Computed values

[PBE+D3] tetragonal Br1 Cs2 I5 Sn1 [I4mm], +2.4% (001) biaxial strain, out-of-plane dimension fixed: ΔE vs. the undeformed cell = 4.298 meV/atom, average of the two in-plane principal stresses (tension taken as positive) = 0.573 GPa
[PBE+D3(BJ)] monoclinic bismuth disulfide [C2/m], under biaxial strain of -2% in the (001) plane: ΔE vs. the undeformed cell = 7.552 meV/atom, average of the two in-plane principal stresses (tension taken as positive) = -2.579 GPa
[DFT-PBEsol] Y2Cl3Br3 [Pm]: calculated minimum direct energy gap = 3.253 eV
[AM05] trigonal Cd2 Mg1 O4 Sn1 [P3m1]: electronic density of states near the Fermi level (within about 0.2 eV) = 0.083 states/eV per atom
[GW (G₀W₀@PBE)] orthorhombic Ag1 Cl3 Li2 [Immm], under biaxial strain of +2.4% in the (100) plane: calculated minimum direct energy gap = 5.446 eV
[DFT (LDA)] tetragonal ordered Ba0.5Sr0.5H2 [P4/mmm]: frequency of the lowest Γ-point optical mode (negative values denote imaginary frequencies) = 95.25 1/cm
[MACE-MPA-0+D3(BJ) (machine-learned potential)] CdCl2-type nickelous chloride: frequency of the lowest Γ-point optical mode (negative values denote imaginary frequencies) = 155.5 1/cm
[DFT-PBEsol] KSn2Br5 [I4/mcm]: harmonic mean of the directional hole effective masses = 1.457 m0
[r²SCAN+D3(BJ)-ATM] SiSn [Pmm2]: G_H = 37.24 GPa, VRH-averaged elastic modulus E = 93.15 GPa, Hill-averaged Poisson ratio = 0.251, calculated Vickers hardness (empirical relation) = 5.624 GPa, polycrystalline longitudinal sound velocity = 4.957 km s⁻¹, transverse sound velocity v_t of the polycrystalline aggregate = 2.859 km s⁻¹
[DFT-PBEsol] MgZn6O7 [C2/m], -1.2% uniaxial strain along [010]: V/N = 10 Å3/atom
[DFT-PBEsol] tetragonal molybdenum(IV) oxide [P4_2/mnm], at the lattice parameters of PbO2: net magnetic moment μ = 0.7 Bohr magnetons per atom
[DFT-PBEsol] trigonal Cd5 Mg1 S5 Se1 [P3m1]: harmonic mean of the directional hole effective masses = 0.395 m0